1. zinc blende GaN co-doped with 4.17% Li and 4.17% Ta on the cation sites, cell and ions relaxed to zero stress, single Ga44Li2Ta2N48 SQS cell: r2SCAN+rVV10 effective coordination number around Ga 3.9, average bond length lav of Ga 1.944 Å, effective coordination number around Ta 4.0, average bond length lav of Ta 1.941 Å, effective coordination number around Li 3.8, average bond length lav of Li 2.009 Å
2. layered hexagonal (held flat) GaN with Ca on 16.7% of the cation sites and Hf on 16.7% of the cation sites, clamped to the wurtzite phase's (0001) plane at 0% biaxial strain, one quasi-random Ga32Ca8Hf8N48 cell: r2SCAN+rVV10 effective coordination number around Ga 3.2, average bond length lav of Ga 1.890 Å, effective coordination number around Ca 4.2, average bond length lav of Ca 2.249 Å, effective coordination number around Hf 4.2, average bond length lav of Hf 2.067 Å
3. gallium-doped ZrO2 in the polar Pca2_1 phase, Ga on 6.25% of cation sites with compensating V_O on 1.56% of O sites, epitaxially strained to the (111) plane of the polar phase at 0% biaxial strain, in its own lowest-energy orientation, single Zr30Ga2O63 SQS: r2SCAN+rVV10 effective coordination number around Ga 4.9, average bond length lav of Ga 1.956 Å, effective coordination number around Zr 6.6, average bond length lav of Zr 2.138 Å, effective coordination number around O 3.3, average bond length lav of O 2.126 Å
4. P21/c monoclinic phase of Hf0.5Zr0.5O2 with Ga dopants on 3.12% of cation sites and P co-dopants on 3.12%, cell and ions relaxed to zero stress, single Hf15Zr15GaPO64 SQS cell: r2SCAN+rVV10 effective coordination number around Ga 5.6, average bond length lav of Ga 2.005 Å, effective coordination number around Hf 6.5, average bond length lav of Hf 2.117 Å, effective coordination number around Zr 6.5, average bond length lav of Zr 2.132 Å
5. layered hexagonal (held flat) GaN with Be on 8.33% of the cation sites and Ge on 8.33% of the cation sites, stress-free, one quasi-random Ga40Be4Ge4N48 cell: r2SCAN+rVV10 effective coordination number around Ga 3.5, average bond length lav of Ga 1.926 Å, effective coordination number around Be 3.0, average bond length lav of Be 1.723 Å, effective coordination number around Ge 3.7, average bond length lav of Ge 1.876 Å
6. h-BN-like GaN with 33.3% Gd substitution on the cation sublattice, layers constrained to be planar, wz (0001) in-plane lattice, ε∥ = +1%, 1 SQS, Ga32Gd16N48: r2SCAN+rVV10 effective coordination number around Ga 3.3, average bond length lav of Ga 1.912 Å, effective coordination number around Gd 4.2, average bond length lav of Gd 2.251 Å, effective coordination number around N 2.8, average bond length lav of N 1.955 Å